Calculated properties

formula  symmetry  system  experiment  method  remark  result
MnP-type PtGe  -  -  -  r2SCAN+rVV10  -  bulk modulus B 169 GPa
Ni$_{6}$PbO$_{7}$  P4/nmm  -  -  r2SCAN+U  -  crystal density 7.37 g/cc; energy relative to competing phases 29 meV per atom
LaPd5Hg2  I4/mmm  -  -  r²SCAN  -  magnetization M 0.00 μB/atom
ScBiO$_{4}$  P2/c  -  -  r²SCAN  -  crystal density 6.97 g/cc; energy relative to competing phases 23 meV per atom; cohesive energy 5.08 eV/atom
In$_{17}$GdAs$_{6}$Se$_{36}$  P1  -  -  r2SCAN+rVV10  the magnetic order is undecided  highest magnetic moment on any atom 6.97 μ_B
Sn$_{2}$Zn$_{2}$SbAs$_{3}$  C2  -  -  r2SCAN+rVV10  -  E$_{form}$ -0.19 eV/atom
Al$_{15}$Ag$_{16}$TlTe$_{8}$S$_{24}$  P1  -  -  r2SCANh  -  calculated band gap including spin-orbit coupling 2.24 eV; crystal density 4.54 g/cc
MgCu2-type Zn$_{2}$Zr  -  (111) face  -  r²SCAN  -  specific surface energy 1.69 J/m2
W$_{3}$Mg$_{2}$O$_{8}$  P6$_{3}$mc  -  -  HSE06  -  calculated E$_{gap}$ 3.04 eV
SnF$_{2}$  Pbcn  -  SnF2 (monoclinic, C2/c): formation enthalpy -649 kJ/mol, or -2.24 eV/atom  r²SCAN  -  E$_{form}$ -2.41 eV/atom
AlY$_{5}$Si$_{6}$O$_{21}$  C2  -  -  PBE0  -  magnetization M 0.00 μB/atom
NbCrSe$_{5}$  P2$_{1}$/m  -  -  r2SCAN+rVV10  -  crystal density 5.92 g/cc; energy relative to competing phases -10 meV per atom; cohesive energy 4.20 eV/atom; total density of states (TDOS) at E$_{F}$ 0.23 per eV per atom